First-principles data

Calculations on FeCo$_{2}$B (Pnma) with r²SCAN yield a modulus of rigidity (G) of 112 GPa and a modulus of elasticity of 290 GPa.
With r²SCAN, we obtain for stannite-type Cu₂HgSnTe₄ a total magnetic moment per atom of 0.00 μ_B/atom.